Simulation summary

At the r²SCAN+rVV10 level, a surface O atom (bonded to Si, and to Si of the adsorbate; 0.8 Å below the adsorbate-free surface's top heavy atom) beside reacted SiCl4 (split into Cl3Si (on O) and Cl (on Si)) on dehydrated amorphous SiO2 with strained, exposed Si sites and 1.4 free OH/nm² (0.69 nm⁻² coverage) (remark: one small patch, and a learned potential made the glass; the surface is metastable, as it has a lower form; other products may be lower) shows a d(O–Si) of 1.63 Å and an O–Si bond length to the adsorbate of 1.60 Å.